Computed values

Boltzmann equation in PET-MAD, on a structure that the potential relaxed and DFT didn't, with Sr's mass set to 40.1 run on SrZn2P2 (P-3m1), temperature: 300, mass of: Sr, mass: 40.1 finished: average lattice thermal conductivity at 300 K from the Boltzmann transport equation (machine-learned potential, mass of one element changed) = 6.68 W m-1 K-1, phonon thermal conductivity κ_ph in the best heat-conducting direction at 300 K with the mass of one atomic species altered (Boltzmann transport, machine learning interatomic potential) = 7.22 W m-1 K-1, lowest directional κ_L at 300 K from the phonon Boltzmann transport equation using a machine-learning interatomic potential, with one element's mass modified = 5.61 W m-1 K-1, ratio of maximum to minimum directional lattice thermal conductivity at 300 K from the Boltzmann transport equation with a machine learning potential and a modified atomic mass for one element = 1.29, average isotopically pure lattice thermal conductivity at 300 K (BTE, machine-learning potential, atomic mass of one element changed) = 6.92 W m-1 K-1, average fractional linewidth Γ/ω at T = 300 K from the ML-potential phonon BTE with a fictitious mass for one atomic species = 2.03 %